Calculated properties

Crystal & Space group & Case & Method & Result \\
\hline
Ge: germanium with 1 F and 1 Ge added, in charge state +1, structure fe024a & - & - & PBEsol & energy from the start -0.16 eV \\
Y₂GaSbO₇ & Imma, No. 74 & - & r2SCAN & net magnetic moment 0.0 μB/atom \\
L12 Pt3Zn & Pm-3m & neutral Zn vacancy & r2SCAN & change of the net moment by a vacancy 0.00 μB \\
CsThAu₄ & P6/mmm, No. 191 & (0001) facet & r2SCAN & surface energy 0.3 J/m2 \\